DFT results

Within DFT-r2SCAN, Ni5Ta (space group F-43m, cubic) (+1.2% uniaxial strain along [111]) (remark: without LO-TO splitting) is found to have an ω_max(Γ) of 457 cm⁻¹.
Within optB86b-vdW, ZnCa2NSb (space group P4/mmm, tetragonal) is found to have a calculated bandgap of 0.00 eV.
Within rMS-RPBEl, GePdNi2Si2 (space group P4mm, tetragonal) is found to have a N(E) within ~0.2 eV of EF of 0.462 states/eV per atom.
PbSi5 (space group C2/m, monoclinic) was studied in HLE16, where its calculated bandgap equals 0.50 eV.
SrAuSi2P3 (space group P21/m) was studied in DFT-r2SCAN, where its me* equals 0.54 m0.
Within PET-OMAD-S (machine-learned potential), SrCuTeF (space group P4/nmm) is found to have a lowest Γ-point phonon frequency excluding acoustic modes (imaginary reported as negative) of 19.14 cm⁻¹.
NbOIBr (space group P1, triclinic) was studied in SevenNet-l3i5+D3(BJ) (machine-learned potential), where its atomic volume equals 25.3 Å^3/atom.
Within GFN1-xTB (tight binding), In7P2As3Sb2 (space group R3m) (remark: without LO-TO splitting) is found to have an ω_max(Γ) of 333 cm⁻¹.